Computed values

Tl$_{2}$Ti$_{5}$O$_{11}$ (space group P2$_{1}$/m) by r2SCAN+U => calculated min. direct gap 3.36 eV
CaSnTe2 (space group R-3m) by HSE06 with spin-orbit coupling => calculated band gap 1.3 eV
Ca4Ga2PaTaO12 (space group P-1, No. 2) by r2SCAN => bulk elastic modulus 164 GPa
In$_{2}$GaAlAs$_{4}$ (11$\bar{2}$3) surface (space group R3m) by r2SCAN+rVV10 => surface formation energy 0.9 J/m²
Cd$_{20}$PdSe$_{21}$ (space group C2/m) by HSE06 => E$_{f}$ -0.6 eV atom⁻¹
Co$_{2}$NbAl (space group Cmcm) by r2SCAN => modulus of elasticity in shear 99 GPa, elastic modulus 254 GPa
NbCoSi (space group Pnma), slab: large by RPBE (remark: +3.43 eV on another face) => carbon adsorption energy minus oxygen adsorption energy calculated with the RPBE functional 2.91 eV
Li$_{2}$AlB$_{2}$ (space group Cmmm) by r2SCAN => cell volume per atom 12 A^3/atom